Calculated properties

zinc metatitanate (010) in No. 33, 10.2 Å thick layer
functional: PBE
mean nearest-neighbour (NN) spacing: 1.894 Å
film thickness (nucleus to nucleus): 9.239 Å
closest atom–atom distance: 1.742 Å

In2AlSb3 (100) in No. 119, 4.5 Å thick layer
functional: PBEsol
mean nearest-neighbour (NN) spacing: 2.714 Å
film thickness (nucleus to nucleus): 3.384 Å
closest atom–atom distance: 2.625 Å

E-phase TiNiSi (100), 9.2 Å thick layer
functional: PBE
mean nearest-neighbour (NN) spacing: 2.380 Å
film thickness (nucleus to nucleus): 8.879 Å
closest atom–atom distance: 2.238 Å

LaRhSi3 (100) in No. 107, 6.4 Å thick layer
functional: PBEsol
mean nearest-neighbour (NN) spacing: 2.511 Å
film thickness (nucleus to nucleus): 4.354 Å
closest atom–atom distance: 2.298 Å

Al4SiO8 in C2/m, (001) surface, 22.1 Å film
functional: PBEsol
mean nearest-neighbour (NN) spacing: 1.769 Å
film thickness (nucleus to nucleus): 21.46 Å
closest atom–atom distance: 1.723 Å

PTaC2 in No. 156, two-dimensional (2D) nanosheet, thickness of 2 layers
functional: PBE+D3(BJ)
mean nearest-neighbour (NN) spacing: 1.950 Å
out-of-plane distance between the outermost atoms: 21.88 Å
mean layer spacing: 12.56 Å

corundum-type indium sesquioxide (0001), 7.4 Å thick layer
functional: PBE
mean nearest-neighbour (NN) spacing: 2.090 Å
film thickness (nucleus to nucleus): 4.972 Å
closest atom–atom distance: 2.011 Å

ordered Hf0.5Ti0.5O2 (110) in No. 141, 4.8 Å thick layer
functional: PBEsol
mean nearest-neighbour (NN) spacing: 1.875 Å
film thickness (nucleus to nucleus): 4.386 Å
closest atom–atom distance: 1.825 Å

GeSiCSn (11-20) in No. 156, 7.4 Å thick layer
functional: PBEsol
mean nearest-neighbour (NN) spacing: 2.050 Å
film thickness (nucleus to nucleus): 6.896 Å
closest atom–atom distance: 1.780 Å

ordered Sn0.25Ge0.75S, two-dimensional (2D) nanosheet
functional: PBE
mean nearest-neighbour (NN) spacing: 2.445 Å
out-of-plane distance between the outermost atoms: 2.757 Å
a: 7.583 Å
cell parameter along the b axis: 8.749 Å
average distance between Ge and its 3 nearest neighbours: 2.465 Å
average distance between Sn and its 3 nearest neighbours: 2.672 Å

CeIr2P2 (100) in No. 129, 6.2 Å thick layer
functional: PBEsol
mean nearest-neighbour (NN) spacing: 2.463 Å
film thickness (nucleus to nucleus): 4.530 Å
closest atom–atom distance: 2.274 Å

TaNbO5 (010) in No. 11, 3.8 Å thick layer
functional: PBEsol
mean nearest-neighbour (NN) spacing: 1.856 Å
film thickness (nucleus to nucleus): 2.235 Å
closest atom–atom distance: 1.809 Å

Ti2HfCN2 (010) in No. 44, 4.3 Å thick layer
functional: PBEsol
mean nearest-neighbour (NN) spacing: 2.090 Å
film thickness (nucleus to nucleus): 2.350 Å
closest atom–atom distance: 2.061 Å

ordered Hf0.5Zr0.5C (110) in No. 123, 6.9 Å thick layer
functional: LDA
mean nearest-neighbour (NN) spacing: 2.249 Å
film thickness (nucleus to nucleus): 4.574 Å
closest atom–atom distance: 2.203 Å

TiVSi4 in P2/c, (001) surface, 8.7 Å film
functional: LDA
mean nearest-neighbour (NN) spacing: 2.425 Å
film thickness (nucleus to nucleus): 7.558 Å
closest atom–atom distance: 2.394 Å

TiCo (110) in No. 221, 6.2 Å thick layer
functional: PBEsol
mean nearest-neighbour (NN) spacing: 2.462 Å
film thickness (nucleus to nucleus): 4.262 Å
closest atom–atom distance: 2.369 Å